Task: estimate the DFT-PBEsol result for PdMn (P4/mmm).
Answer: energy of formation -0.18 eV/atom